rhombohedral perovskite cesium tribromogermanate; optB86b-vdW; density: 4.28 g/cm³; energy above competing phases: -18 meV/atom